Relaxed structures from a DFT study of a Ga vacancy near the interface of Al2SiO5 on GaN(0001)

They can include metastable forms and reference structures, such as a clean host or a free molecule. Learned potentials proposed many of the starting structures, and made any amorphous part.

A periodic cell (Al30Ga74H4N75O76Si15, charge +1), relaxed in r2SCAN:
274
Lattice="11.4785 0 0 -0.4415 11.47 0 0.5053 -0.5656 23.5528" pbc="T T T"
N 3.612 0.931 0.062
N 0.496 1.672 0.07
N 2.725 3.972 0.113
N 8.103 5.563 0.088
N 10.314 7.857 0.081
N 7.263 8.62 0.056
N 1.025 10.143 0.058
N 9.41 10.884 0.086
Ga 8.481 0.736 0.493
Ga 5.41 1.507 0.514
Ga 7.595 3.743 0.557
Ga 4.536 4.53 0.605
Ga 9.904 6.016 0.621
Ga 6.724 6.838 0.627
Ga 3.67 7.54 0.556
Ga 5.873 9.844 0.576
Ga 2.848 10.559 0.611
Ga 2.269 2.203 0.712
Ga 10.709 3.007 0.652
Ga 1.451 5.305 0.656
Ga 0.62 8.338 0.673
Ga 8.965 9.093 0.727
Ga -0.3 11.388 0.725
N 8.495 0.698 2.485
N 5.422 1.464 2.508
N 7.619 3.753 2.536
N 2.326 2.207 2.646
N 10.716 2.983 2.603
N 4.544 4.524 2.591
N 1.467 5.301 2.618
N 9.861 6.048 2.58
N 6.765 6.824 2.59
N 3.664 7.556 2.573
N 0.612 8.333 2.614
N 8.985 9.111 2.649
N 5.873 9.885 2.558
N 2.796 10.617 2.584
N -0.308 11.387 2.647
Ga 6.74 0.199 3.176
Ga 3.672 0.928 3.216
Ga 8.933 2.477 3.173
Ga 5.853 3.248 3.189
Ga 2.793 4.009 3.231
Ga 11.174 4.769 3.214
Ga 8.081 5.541 3.183
Ga 5.011 6.305 3.208
Ga 10.316 7.825 3.229
Ga 7.196 8.6 3.21
Ga 4.109 9.331 3.208
Ga 1.037 10.122 3.249
Ga 9.382 10.915 3.22
Ga 0.558 1.71 3.26
Ga 1.934 7.065 3.267
N 6.731 0.199 5.148
N 8.936 2.475 5.135
N 8.101 5.537 5.144
N 3.654 0.923 5.183
N 0.571 1.709 5.212
N 5.833 3.268 5.175
N 2.806 4.008 5.217
N 11.179 4.755 5.161
N 5.076 6.319 5.208
N 1.944 7.054 5.238
N 10.325 7.84 5.178
N 7.212 8.614 5.171
N 4.097 9.309 5.202
N 1.023 10.126 5.202
N 9.399 10.919 5.17
Ga 0.13 -0.08 5.836
Ga 8.502 0.701 5.789
Ga 5.404 1.478 5.792
Ga 2.343 2.213 5.83
Ga 10.702 2.979 5.785
Ga 7.618 3.755 5.756
Ga 4.552 4.59 5.838
Ga 1.449 5.263 5.814
Ga 9.873 6.047 5.762
Ga 0.609 8.344 5.835
Ga 8.989 9.125 5.775
Ga 5.859 9.873 5.776
Ga 2.789 10.604 5.84
Ga 6.84 6.835 5.884
Ga 3.73 7.508 5.867
N 8.485 0.705 7.739
N 5.366 1.534 7.745
N 10.671 2.965 7.736
N 7.566 3.812 7.707
N 9.848 6.06 7.702
N 8.983 9.117 7.726
N 5.842 9.826 7.728
N 11.591 -0.101 7.805
N 2.324 2.204 7.805
N 1.378 5.242 7.754
N 0.627 8.343 7.791
N 2.8 10.544 7.812
N 4.432 4.797 7.908
N 3.756 7.262 7.92
Ga 8.007 5.664 8.188
Ga 7.207 8.515 8.246
Ga 6.706 0.208 8.327
Ga 10.307 7.835 8.35
Ga 3.648 0.897 8.432
Ga 0.511 1.698 8.402
Ga 8.901 2.505 8.368
Ga 5.805 3.349 8.389
Ga 2.683 4.019 8.443
Ga 11.1 4.742 8.364
Ga 1.859 6.979 8.428
Ga 9.352 10.889 8.424
N 4.752 6.201 8.466
Ga 4.127 9.23 8.456
Ga 1.012 10.127 8.494
N 4.781 6.21 10.047
N 8.001 5.56 10.126
N 6.67 0.219 10.239
N 7.087 8.531 10.18
N 8.89 2.493 10.324
N 5.759 3.271 10.313
N 11.094 4.741 10.306
N 1.807 7.019 10.338
N 10.268 7.817 10.289
N 3.605 0.889 10.4
N 0.448 1.677 10.362
N 2.647 3.975 10.388
N 4.04 9.26 10.387
N 9.264 10.844 10.4
N 0.953 10.157 10.508
Ga 6.609 6.751 10.712
Ga 7.551 3.811 10.819
Ga 9.759 6.043 10.809
Ga 5.824 9.864 10.848
Ga 5.372 1.454 10.939
Ga 2.231 2.164 10.902
Ga 8.394 0.707 10.954
Ga 10.641 2.993 10.987
Ga 4.405 4.471 11.004
Ga 1.344 5.271 10.997
Ga 3.55 7.492 11.036
Ga 0.53 8.314 10.964
Ga 8.843 8.995 10.958
Ga 11.444 -0.081 11.059
Ga 2.791 10.564 11.145
H 8.835 8.611 12.433
O 6.678 6.39 12.511
O 6.031 10.362 12.54
O 9.707 5.678 12.645
O 7.511 3.842 12.668
O 8.311 1.091 12.816
O 5.424 1.804 12.793
O 2.18 2.068 12.757
O 3.559 6.963 12.792
O 0.986 8.162 12.758
O 11.043 0.363 12.902
O 11.04 3.152 12.887
O 4.11 4.137 12.875
O 1.101 5.445 12.876
O 3.296 10.367 12.902
Al 7.078 2.268 13.402
Al 0.559 1.775 13.528
Al 11.033 4.836 13.495
Al 8.099 5.44 13.454
Al 3.824 2.212 13.597
Al 2.123 6.644 13.755
Al 9.454 0.171 13.872
O 8.095 10.077 14
Al 6.223 7.056 14.123
Si 6.403 10.078 14.05
Si 0.524 8.801 14.181
Si 4.248 4.745 14.407
O 10.449 8.81 14.41
O 1.283 10.2 14.432
Si 2.838 10.764 14.386
O 8.003 7.04 14.467
O 5.83 8.653 14.526
O 3.426 0.864 14.627
O 8.774 4.505 14.802
O 5.552 5.575 14.754
Al 8.781 8.596 14.803
O 6.426 -0.286 15.118
O 7.111 2.417 15.073
O 4.063 3.24 15.109
O 2.944 5.522 15.071
O 1.151 7.537 15.077
O 0.747 1.727 15.2
O 11.169 5.263 15.267
O 9.688 0.738 15.446
O 3.521 10.259 15.847
Si 9.726 4.765 16.012
Al 0.093 6.755 16.43
O 8.582 9.16 16.392
Al 5.599 -0.371 16.635
Al 1.057 0.82 16.576
Si 6.669 2.445 16.571
O 5.298 1.529 16.821
Al 3.611 2.416 16.752
O 10.075 3.368 16.817
O 1.777 3.518 16.945
O 9.637 6.124 16.929
O 0.753 10.576 16.881
Al 9.481 1.353 16.994
Al 2.78 5.06 16.958
O 6.609 3.901 17.215
O 2.683 0.983 17.297
O 1.459 6.189 17.417
O 11.144 8.152 17.393
Al 2.648 10.638 17.404
O 7.77 1.612 17.524
Al 11.698 3.249 17.652
O 4.013 3.904 17.734
O 3.888 6.624 17.692
O 6.699 6.784 17.734
O 6.526 10.14 17.733
Si 8.136 9.688 17.802
O 11.29 1.396 17.865
Si 0.379 9.421 17.979
O 9.375 -0.297 18.188
Al 8.416 6.741 18.23
O 2.013 9.057 18.206
O 4.211 10.813 18.21
Si 5.314 6.909 18.529
Al 2.408 7.328 18.456
Al 5.565 4.095 18.593
O 8.432 8.455 18.822
O 11.306 4.121 19.1
Al 10.738 0.149 19.244
Al 5.451 10.075 19.212
O 11.235 10.194 19.218
O 8.828 5.324 19.281
O 4.974 8.315 19.287
Al 7.537 1.738 19.384
O 9.161 2.554 19.459
O 6.199 2.828 19.641
O 5.378 5.593 19.558
Si 9.773 4.103 19.651
O 7.114 0.08 19.954
O 2.091 6.956 20.063
O 10.694 0.905 20.899
O 5.369 10.035 21.086
O 1.766 -0.367 21.313
O 1.432 2.576 21.328
O 10.161 3.821 21.279
O 2.355 4.729 21.336
O 9.415 7.31 21.316
O 7.669 1.97 21.352
O 4.627 2.596 21.44
O 6.379 7.501 21.355
O 2.952 9.045 21.376
O 8.063 9.869 21.354
Al 9.449 2.153 21.525
Si 6.252 2.935 21.524
O 6.71 4.478 21.51
Al 5.69 5.88 21.508
O 0.312 6.029 21.492
Si 2.445 6.358 21.511
O 4.076 6.688 21.524
Al 4.633 8.444 21.533
O 0.26 8.654 21.467
Si 6.774 10.813 21.479
Al 0.488 4.238 21.606
Al 7.955 8.149 21.699
Al 0.844 0.994 21.76
Al 3.071 3.204 21.815
Si 1.546 9.598 21.829
Si 10.901 7.323 21.873
H 4.065 0.368 22.593
H 8.573 5.009 22.619
H 9.922 10.238 22.62
N 7.198 -0.333 23.265
N 9.489 1.946 23.431
N 6.337 2.703 23.441
N 2.346 6.526 23.396
N 11.722 4.178 23.541
N 5.504 5.724 23.547
N 4.657 8.744 23.513

A periodic cell (Al30Ga74H4N75O76Si15, charge +1), relaxed in r2SCAN:
274
Lattice="11.4785 0 0 -0.4415 11.47 0 0.5053 -0.5656 23.5528" pbc="T T T"
N 3.581 0.897 0.046
N 0.458 1.641 0.076
N 2.688 3.941 0.105
N 8.068 5.537 0.102
N 10.28 7.828 0.093
N 7.23 8.579 0.071
N 0.992 10.112 0.065
N 9.374 10.845 0.096
Ga 8.456 0.708 0.499
Ga 5.38 1.474 0.496
Ga 7.566 3.716 0.559
Ga 4.502 4.493 0.587
Ga 9.867 5.988 0.637
Ga 6.681 6.802 0.649
Ga 3.635 7.51 0.553
Ga 5.844 9.809 0.583
Ga 2.817 10.526 0.61
Ga 2.236 2.167 0.697
Ga 10.681 2.986 0.658
Ga 1.417 5.28 0.652
Ga 0.587 8.306 0.683
Ga 8.927 9.057 0.749
Ga -0.337 11.355 0.729
N 8.469 0.668 2.49
N 5.392 1.415 2.485
N 7.59 3.726 2.54
N 2.287 2.158 2.627
N 10.685 2.96 2.609
N 4.501 4.464 2.566
N 1.427 5.274 2.616
N 9.811 6.018 2.604
N 6.702 6.781 2.621
N 3.626 7.523 2.572
N 0.567 8.299 2.624
N 5.845 9.847 2.562
N 2.762 10.575 2.581
N 8.935 9.069 2.672
N -0.351 11.347 2.651
Ga 6.715 0.162 3.17
Ga 3.642 0.889 3.197
Ga 8.904 2.449 3.178
Ga 5.823 3.197 3.161
Ga 2.748 3.961 3.2
Ga 11.136 4.747 3.228
Ga 8.029 5.511 3.214
Ga 4.935 6.233 3.204
Ga 7.147 8.557 3.242
Ga 4.083 9.298 3.21
Ga 9.343 10.874 3.235
Ga 0.518 1.672 3.252
Ga 1.899 7.038 3.268
Ga 10.274 7.794 3.254
Ga 1.002 10.088 3.251
N 6.725 0.155 5.135
N 8.914 2.457 5.139
N 5.825 3.184 5.128
N 3.627 0.882 5.159
N 0.519 1.666 5.201
N 2.732 3.939 5.171
N 11.136 4.751 5.181
N 8.014 5.53 5.201
N 4.929 6.178 5.204
N 1.915 7.041 5.24
N 10.279 7.811 5.207
N 7.142 8.541 5.219
N 4.085 9.284 5.202
N 0.99 10.094 5.202
N 9.354 10.864 5.186
Ga 11.568 -0.12 5.836
Ga 8.483 0.679 5.794
Ga 5.385 1.408 5.772
Ga 2.295 2.151 5.803
Ga 10.68 2.962 5.787
Ga 7.58 3.72 5.762
Ga 1.435 5.243 5.792
Ga 9.804 6.026 5.793
Ga 6.637 6.767 5.839
Ga 0.575 8.316 5.844
Ga 8.923 9.073 5.812
Ga 5.839 9.857 5.81
Ga 2.76 10.572 5.829
Ga 4.488 4.396 5.857
Ga 3.706 7.492 5.867
N 8.508 0.712 7.742
N 5.359 1.46 7.716
N 10.678 2.988 7.737
N 7.51 3.761 7.713
N 1.495 5.249 7.738
N 9.777 6.043 7.737
N 11.573 -0.119 7.804
N 2.291 2.157 7.77
N 0.643 8.312 7.799
N 8.928 9.075 7.77
N 5.851 9.933 7.758
N 2.769 10.56 7.796
N 6.424 6.861 7.898
N 3.935 7.457 7.92
Ga 5.664 3.315 8.26
Ga 2.852 3.958 8.304
Ga 7.963 5.54 8.325
Ga 6.729 0.258 8.35
Ga 3.635 0.891 8.405
Ga 0.504 1.694 8.392
Ga 8.902 2.508 8.369
Ga 11.158 4.762 8.352
Ga 1.982 7.002 8.414
Ga 10.301 7.818 8.373
Ga 7.134 8.657 8.416
Ga 9.348 10.877 8.433
N 4.996 6.475 8.459
Ga 4.146 9.359 8.473
Ga 1.005 10.12 8.488
N 4.989 6.448 10.033
N 5.786 3.354 10.223
N 8.077 5.596 10.223
N 6.721 0.305 10.264
N 8.939 2.546 10.323
N 2.768 4.054 10.284
N 11.18 4.787 10.293
N 1.918 7.084 10.318
N 10.328 7.845 10.303
N 7.173 8.673 10.343
N 3.64 0.951 10.373
N 0.506 1.732 10.35
N 4.099 9.384 10.403
N 9.322 10.907 10.406
N 0.992 10.197 10.499
Ga 7.575 3.841 10.819
Ga 9.842 6.071 10.839
Ga 6.75 6.868 10.809
Ga 5.401 1.543 10.899
Ga 2.296 2.253 10.854
Ga 4.503 4.602 10.939
Ga 1.446 5.324 10.938
Ga 5.863 9.979 10.943
Ga 8.451 0.767 10.966
Ga 10.696 3.042 10.972
Ga 3.654 7.61 11.033
Ga 0.6 8.349 10.952
Ga 8.952 9.075 11.025
Ga 11.502 -0.025 11.051
Ga 2.818 10.644 11.142
H 9.105 8.695 12.492
O 6.75 6.416 12.575
O 6.01 10.524 12.625
O 2.238 2.148 12.716
O 7.546 3.868 12.665
O 9.775 5.702 12.673
O 8.378 1.143 12.829
O 5.464 1.876 12.755
O 4.181 4.235 12.825
O 1.183 5.486 12.828
O 3.617 7.034 12.771
O 1.02 8.201 12.757
O 11.102 0.406 12.895
O 11.101 3.194 12.87
O 3.305 10.406 12.895
Al 7.118 2.3 13.396
Al 0.624 1.819 13.502
Al 11.13 4.874 13.472
Al 8.157 5.461 13.468
Al 3.873 2.264 13.563
Al 2.178 6.7 13.726
Al 9.517 0.213 13.877
O 8.145 10.117 13.982
Si 6.456 10.137 14.091
Al 6.302 7.089 14.183
Si 0.57 8.839 14.188
Si 4.291 4.801 14.377
O 1.322 10.242 14.44
Si 2.872 10.814 14.381
O 8.08 7.076 14.504
O 5.891 8.695 14.515
O 10.504 8.861 14.461
O 3.473 0.917 14.598
O 8.753 4.519 14.836
O 5.581 5.625 14.787
Al 8.831 8.646 14.815
O 2.974 5.563 15.039
O 7.117 2.427 15.068
O 4.092 3.289 15.066
O 1.194 7.563 15.066
O 6.514 -0.263 15.202
O 0.802 1.748 15.172
O 11.188 5.285 15.243
O 9.747 0.756 15.463
O 3.553 10.309 15.842
Si 9.752 4.781 16.005
Al 0.112 6.778 16.41
O 8.577 9.221 16.389
Al 1.054 0.833 16.555
Si 6.676 2.455 16.565
Al 5.616 -0.344 16.668
Al 3.613 2.437 16.707
O 5.296 1.552 16.814
O 10.106 3.39 16.817
O 1.787 3.546 16.922
Al 2.8 5.085 16.929
O 9.673 6.137 16.929
O 0.765 10.592 16.879
Al 9.488 1.365 17.008
O 6.63 3.905 17.22
O 2.687 1.005 17.268
O 1.472 6.203 17.397
O 11.159 8.17 17.379
Al 2.654 10.663 17.395
O 7.765 1.602 17.516
Al 0.244 3.267 17.657
O 4.024 3.917 17.699
O 3.895 6.63 17.679
O 6.708 6.791 17.743
Si 8.141 9.698 17.818
O 6.527 10.132 17.772
O 11.306 1.407 17.861
Si 0.393 9.434 17.973
O 9.373 -0.282 18.209
Al 8.433 6.737 18.223
O 2.028 9.069 18.197
O 4.209 10.83 18.224
Al 2.414 7.336 18.448
Si 5.316 6.904 18.527
Al 5.564 4.088 18.582
O 8.462 8.449 18.81
O 11.32 4.103 19.127
Al 10.748 0.159 19.242
Al 5.434 10.063 19.226
O 11.247 10.205 19.213
O 8.836 5.31 19.264
O 4.954 8.304 19.291
Al 7.536 1.725 19.384
O 9.165 2.537 19.43
O 6.19 2.814 19.633
Si 9.771 4.083 19.643
O 5.368 5.584 19.551
O 7.103 0.071 19.98
O 2.069 6.942 20.047
O 10.678 0.894 20.904
O 5.342 10.016 21.093
O 1.745 -0.389 21.326
O 7.667 1.982 21.341
O 1.41 2.551 21.331
O 10.136 3.805 21.277
O 2.325 4.708 21.328
O 9.386 7.27 21.328
O 4.608 2.599 21.427
O 6.346 7.481 21.361
O 2.92 9.018 21.383
O 8.036 9.824 21.36
Al 9.437 2.138 21.538
Si 6.238 2.926 21.51
O 6.69 4.47 21.509
Al 5.656 5.86 21.506
O 0.306 6.019 21.5
Si 2.404 6.34 21.5
O 4.04 6.664 21.521
Al 4.604 8.421 21.535
O 0.22 8.637 21.474
Si 6.756 10.78 21.486
Al 0.464 4.218 21.596
Al 7.926 8.11 21.717
Al 0.822 0.972 21.768
Al 3.047 3.186 21.806
Si 1.514 9.573 21.837
Si 10.872 7.3 21.884
H 4.031 0.323 22.578
H 8.532 4.993 22.634
H 9.885 10.193 22.63
N 7.177 -0.363 23.266
N 9.463 1.92 23.439
N 6.312 2.672 23.429
N 2.315 6.502 23.398
N 11.687 4.156 23.54
N 5.468 5.693 23.548
N 4.629 8.714 23.515

A periodic cell (Al30Ga74H4N75O76Si15, charge +1), relaxed in r2SCAN:
274
Lattice="11.4785 0 0 -0.4415 11.47 0 0.5053 -0.5656 23.5528" pbc="T T T"
N 3.571 0.947 0.052
N 0.454 1.68 0.076
N 2.685 3.985 0.109
N 8.052 5.569 0.107
N 10.263 7.86 0.084
N 7.215 8.613 0.072
N 0.977 10.153 0.052
N 9.362 10.883 0.096
Ga 8.44 0.741 0.504
Ga 5.371 1.514 0.511
Ga 3.617 7.553 0.539
Ga 7.556 3.746 0.569
Ga 4.495 4.537 0.604
Ga 1.406 5.317 0.649
Ga 9.854 6.019 0.631
Ga 5.83 9.848 0.58
Ga 2.8 10.575 0.597
Ga 2.226 2.216 0.708
Ga 10.67 3.02 0.657
Ga 6.668 6.838 0.653
Ga 0.569 8.348 0.666
Ga 8.914 9.093 0.743
Ga -0.351 11.396 0.726
N 8.449 0.703 2.494
N 5.38 1.474 2.505
N 3.587 7.588 2.546
N 2.276 2.224 2.639
N 10.671 2.997 2.609
N 7.577 3.758 2.551
N 4.494 4.533 2.592
N 1.411 5.314 2.614
N 9.793 6.052 2.598
N 6.684 6.82 2.624
N 0.533 8.353 2.603
N 5.823 9.893 2.56
N 2.734 10.644 2.566
N -0.372 11.4 2.647
N 8.911 9.111 2.665
Ga 6.694 0.206 3.179
Ga 3.626 0.95 3.203
Ga 8.894 2.479 3.183
Ga 5.81 3.258 3.194
Ga 2.743 4.023 3.226
Ga 11.121 4.784 3.224
Ga 8.012 5.544 3.215
Ga 4.899 6.329 3.207
Ga 1.861 7.091 3.242
Ga 10.246 7.831 3.239
Ga 7.125 8.597 3.237
Ga 4.047 9.36 3.185
Ga 0.978 10.139 3.236
Ga 9.326 10.91 3.234
Ga 0.512 1.72 3.261
N 6.696 0.2 5.15
N 8.913 2.468 5.145
N 3.615 0.968 5.165
N 0.534 1.718 5.213
N 5.804 3.281 5.179
N 2.761 4.032 5.212
N 11.122 4.778 5.177
N 7.993 5.547 5.199
N 4.855 6.373 5.205
N 1.825 7.1 5.195
N 10.227 7.841 5.187
N 7.108 8.571 5.217
N 4.026 9.386 5.159
N 0.956 10.15 5.183
N 9.337 10.889 5.186
Ga 11.545 -0.068 5.833
Ga 8.464 0.694 5.802
Ga 5.372 1.482 5.788
Ga 2.308 2.245 5.829
Ga 10.677 2.991 5.795
Ga 7.594 3.733 5.786
Ga 4.517 4.597 5.835
Ga 1.413 5.3 5.79
Ga 9.787 6.052 5.785
Ga 6.616 6.784 5.832
Ga 0.502 8.38 5.817
Ga 8.883 9.098 5.81
Ga 5.791 9.88 5.784
Ga 2.714 10.667 5.812
Ga 3.549 7.653 5.906
N 5.376 1.488 7.738
N 10.719 2.993 7.745
N 7.644 3.677 7.734
N 1.48 5.342 7.734
N 9.803 6.035 7.728
N 5.749 9.82 7.735
N 11.534 -0.073 7.801
N 8.478 0.655 7.751
N 2.354 2.285 7.803
N 0.515 8.395 7.767
N 8.844 9.036 7.768
N 2.704 10.662 7.774
N 4.694 4.734 7.9
N 6.477 6.585 7.885
Ga 6.689 0.173 8.34
Ga 8.056 5.451 8.343
Ga 1.953 7.168 8.278
Ga 3.957 9.265 8.33
Ga 3.644 0.944 8.428
Ga 0.546 1.721 8.398
Ga 8.974 2.43 8.388
Ga 5.894 3.239 8.411
Ga 2.802 4.106 8.425
Ga 11.174 4.782 8.355
N 5.074 6.119 8.444
Ga 10.247 7.814 8.375
Ga 7.044 8.524 8.382
Ga 9.318 10.832 8.434
Ga 0.957 10.165 8.465
N 5.054 6.145 10.033
N 8.134 5.487 10.248
N 1.929 7.042 10.214
N 6.721 0.183 10.253
N 8.985 2.445 10.345
N 5.866 3.204 10.338
N 11.203 4.737 10.297
N 10.33 7.793 10.309
N 7.141 8.526 10.295
N 4.071 9.249 10.296
N 3.657 0.887 10.394
N 0.529 1.676 10.356
N 2.78 4 10.366
N 9.318 10.816 10.415
N 0.986 10.159 10.476
Ga 6.773 6.72 10.815
Ga 2.309 2.19 10.888
Ga 7.647 3.742 10.883
Ga 1.463 5.298 10.928
Ga 9.874 6.018 10.866
Ga 3.682 7.455 10.924
Ga 0.62 8.305 10.905
Ga 5.839 9.842 10.868
Ga 8.447 0.671 10.97
Ga 5.428 1.409 10.962
Ga 10.729 2.988 10.982
Ga 4.553 4.447 11.01
Ga 8.914 8.982 11.011
Ga 11.495 -0.079 11.051
Ga 2.823 10.548 11.101
H 8.947 8.552 12.473
O 6.789 6.348 12.601
O 6.033 10.341 12.565
O 2.247 2.092 12.742
O 7.592 3.796 12.719
O 9.803 5.65 12.699
O 3.635 6.915 12.68
O 1.064 8.146 12.707
O 8.359 1.058 12.829
O 5.48 1.77 12.811
O 1.198 5.444 12.816
O 11.103 0.361 12.899
O 11.12 3.146 12.88
O 4.218 4.119 12.88
O 3.33 10.351 12.859
Al 7.129 2.226 13.428
Al 0.633 1.767 13.517
Al 11.162 4.823 13.485
Al 8.191 5.403 13.497
Al 3.883 2.204 13.593
Al 2.216 6.642 13.691
Al 9.519 0.164 13.883
O 8.156 10.067 13.981
Si 0.591 8.775 14.136
Si 6.463 10.059 14.058
Al 6.338 7.027 14.208
Si 4.316 4.73 14.414
O 10.521 8.794 14.386
O 1.341 10.173 14.405
Si 2.889 10.748 14.352
O 8.109 7.025 14.535
O 3.469 0.845 14.597
O 5.915 8.631 14.552
O 5.599 5.568 14.808
Al 8.859 8.601 14.808
O 8.771 4.48 14.879
O 2.995 5.514 15.036
O 1.219 7.507 15.022
O 6.494 -0.3 15.125
O 7.156 2.389 15.094
O 4.102 3.226 15.114
O 0.806 1.733 15.187
O 11.214 5.245 15.254
O 9.742 0.74 15.459
O 3.573 10.251 15.819
Si 9.781 4.756 16.03
Al 0.14 6.757 16.389
O 8.642 9.212 16.379
Al 5.645 -0.382 16.627
Al 1.099 0.852 16.581
Si 6.711 2.441 16.587
O 5.34 1.521 16.825
Al 3.672 2.411 16.756
O 10.127 3.373 16.86
Al 2.807 5.06 16.942
O 9.709 6.121 16.942
O 0.796 10.602 16.856
Al 9.518 1.349 17.009
O 1.789 3.529 16.973
O 6.642 3.895 17.228
O 2.732 0.992 17.287
O 11.191 8.174 17.32
O 1.49 6.194 17.392
Al 2.685 10.64 17.369
O 7.806 1.608 17.541
Al 0.253 3.26 17.717
O 4.044 3.908 17.721
O 3.911 6.621 17.675
O 6.726 6.784 17.726
O 6.563 10.135 17.735
Si 8.176 9.696 17.796
O 11.332 1.4 17.889
Si 0.416 9.433 17.936
O 9.403 -0.289 18.202
Al 8.45 6.738 18.215
O 2.047 9.062 18.17
O 4.241 10.808 18.187
Al 2.43 7.333 18.436
Si 5.336 6.911 18.514
Al 5.586 4.102 18.593
O 8.477 8.45 18.798
O 11.323 4.112 19.178
Al 5.469 10.07 19.202
O 11.266 10.184 19.186
Al 10.77 0.139 19.254
O 8.834 5.321 19.271
O 4.984 8.317 19.264
Al 7.538 1.735 19.396
O 9.159 2.556 19.483
O 6.194 2.825 19.644
O 5.387 5.602 19.552
Si 9.764 4.102 19.674
O 7.114 0.075 19.96
O 2.063 6.963 20.036
O 10.676 0.9 20.907
O 5.34 10.038 21.076
O 1.733 -0.358 21.311
O 1.407 2.581 21.331
O 10.119 3.833 21.308
O 2.318 4.739 21.325
O 9.371 7.296 21.323
O 7.644 1.974 21.362
O 4.6 2.62 21.432
O 6.337 7.508 21.364
O 2.907 9.044 21.373
O 8.029 9.852 21.366
Al 9.424 2.154 21.535
Si 6.229 2.943 21.524
O 6.683 4.488 21.515
Al 5.652 5.885 21.507
O 0.292 6.049 21.491
Si 2.397 6.371 21.493
O 4.035 6.694 21.512
Al 4.595 8.453 21.536
O 0.208 8.665 21.468
Si 6.747 10.807 21.484
Al 0.455 4.247 21.588
Al 7.915 8.137 21.721
Al 0.819 1.003 21.77
Al 3.042 3.22 21.811
Si 1.502 9.604 21.825
Si 10.858 7.329 21.877
H 4.028 0.39 22.583
H 8.514 5.018 22.639
H 9.871 10.233 22.629
N 7.161 -0.331 23.267
N 9.452 1.949 23.442
N 6.301 2.71 23.443
N 2.3 6.54 23.386
N 11.679 4.19 23.538
N 5.456 5.732 23.548
N 4.614 8.759 23.507
